First-principles data

compound & space group & method & in-plane (ab) hole effective mass [m_e] & hole effective mass along the c axis [m_e] \\
\hline
BaKSeBr & P4/mmm & r2SCAN+rVV10 & 0.51 & 28 \\